## alpha-BaHf(PO4)2, Ba vacancy (V_Ba)
r²SCAN with HSE06 band edges results
double acceptor level (-1/-2) above Ev: 2.10 eV
double acceptor level (-1/-2) below Ec: 4.73 eV

## low quartz (SiO2), Hf incorporated on the Si sublattice paired with a Si vacancy (Hf_Si–V_Si)
DFT-HSE06 results
remark: a lower state of Hf_Si–v_Si(+1) may be missing; Hf_Si–v_Si can rearrange into a lower defect
association energy (energy cost of separating the pair) for (Hf_Si–V_Si)^• from Hf_Si^× + V_Si^× + h⁺: 3.40 eV

## Sr4Ta2O9 (P63/m), Eu incorporated on the Sr sublattice (Eu_Sr), 2b lattice site, (x, y, z) = (0, 0, 0), growth limit where this defect forms most easily
r²SCAN with HSE06 band edges results
midgap formation energy: -0.36 eV

## MgCN2 (P63/mmc), Si on N's site
r²SCAN with HSE06 band edges results
remark: further charges may be stable
zero-phonon transition energy for electron capture by the q = 0 defect: 1.65 eV
relaxation energy E_rel (electron capture, initial charge 0): 0.70 eV
mean phonon energy ħω for electron capture at q = 0: 103 meV
lower-bound estimate of the Huang–Rhys parameter S for electron trapping in charge state 0: 6.8
classical barrier for nonradiative electron capture in the 0 charge state: 0.32 eV
PL peak position for radiative electron capture by the 0 charge state: 0.94 eV

## Sc4PtCu2Al (R-3m), neutral Cu vacancy (V_Cu), Cu-rich limit
DFT-r2SCAN results
formation energy before relaxation: 1.14 eV
total magnetic moment change ΔM: 0.0 μ_B

## Ca(H2SO4)2(HSO4)2 (P-1), (001) surface plane, HO termination above O
r²SCAN+rVV10 results
E_surf: 0.10 J/m^2

## kesterite Cu2BeSnSe4, Be antisite on the Cu site (Be_Cu), Wyckoff 2c, x = 0, y = 0.5, z = 0.25
r²SCAN with HSE06 band edges results
donor level (+1/0) above Ev: 1.19 eV
donor level (+1/0) below Ec: 0.01 eV

## SrSn(PO4)2 (C2/c), Al incorporated on the Sn sublattice (Al_Sn)
DFT-HSE06 results
remark: further charges may be stable
acceptor level (0/-1) above Ev: 0.73 eV
acceptor level (0/-1) below Ec: 5.09 eV

## InSbO4 (P21/c), O interstitial (O_i)
DFT-HSE06 results
remark: further charges may be stable
donor level (+1/0) above Ev: 0.85 eV
donor level (+1/0) below Ec: 1.89 eV

## C5H16Cl2MgO9P2 (P-1), (1-10) surface plane, H (out of H2O3) termination above 2 H (out of H3Cl), H (out of HO), C (out of CHP2O), H (out of H2O), C (out of CH), 2 H (out of H2O2), C (out of CH), H (out of 3 H), CO, 2 H (out of 3 H), H (out of CH), 2 O (out of H2O2), H (out of CH), HO (out of H2O), HP2O (out of CHP2O), HOCl (out of H4OCl), HO3 (out of H2O3) and CCl
r²SCAN+rVV10 results
theoretical band gap energy at the crystal face: 4.92 eV

## Nb2MoO8 (P1), H at an interstitial site (H_i)
DD-RSH-CAM results
donor level (+1/0) above Ev: 4.18 eV
donor level (+1/0) below Ec: 0.19 eV

## CuRuF6 (P-1), (10-1) surface, ending in half a plane of F over 2 F and CuRu
DFT-r2SCAN results
local magnetic moment of the topmost Ru atoms: 1.16 μ_B
local magnetic moment of the topmost Cu atoms: 0.66 μ_B

## Sr2P6O17 (P21), Y incorporated on the Sr sublattice (Y_Sr), under growth conditions most conducive to the defect, on the 2a site at (0.19, 0, 0.38)
r²SCAN with HSE06 band edges results
formation energy (charge +1, Fermi level at VBM): -2.62 eV
formation energy (charge 0, Fermi level at VBM): 3.06 eV
formation energy (charge -1, Fermi level at VBM): 7.21 eV

## Li2O (Fm-3m), N incorporated on the O sublattice (N_O), under the most favorable growth conditions for the defect
r²SCAN with HSE06 band edges results
midgap formation energy: 1.10 eV

## Rb2PtCl6 (Fm-3m), Ba incorporated on the Rb sublattice (Ba_Rb)
r²SCAN+rVV10 with HSE06 band edges results
remark: further charges may be stable
spectral width of the emission at room temperature (h⁺ capture, initial q = 0): 0.53 eV

## half-Heusler VRuSb, Sn incorporated on the Sb sublattice (Sn_Sb), under the most favorable growth conditions for the defect
r²SCAN with HSE06 band edges results
formation energy (charge 0, Fermi level at VBM): 1.08 eV
formation energy (charge -1, Fermi level at VBM): 1.09 eV